First-principles data

| crystal | system | method | remark | E_des of the gaseous product [eV] |
|---|---|---|---|---|
| (110) face of InAs with no preadsorbed species | etch step *In + *AsH2 + HBr(g) → *In-Br + AsH3(g) (HBr turning AsH2 into AsH3; once the site has reacted with 2 HBr), periodic slab with a lateral area of 1.57 nm² | HSE06-D3(BJ)//r2SCAN+rVV10 | not checked against measurements; a better way to the gas may need less; includes a rearrangement after desorption | 0.07 |